Simulation summary

| Compound | System | Functional | Remark | Shortest Co-Co bond distance [Å] | Co-Co bond length (max) [Å] | Co–S bond length to the adsorbate [Å] |
|---|---|---|---|---|---|---|
| adsorbate-free Co(0001) | surface Co atom (bonded to 9 Co, and to S of the adsorbate; 0.1 Å above the adsorbate-free surface's top heavy atom; one of 2 alike) beside intact adsorbed BuSH, θ = 1.19 nm⁻² | r2SCAN+rVV10 | at best metastable, as a reacted form is lower | 2.43 | 2.54 | 2.23 |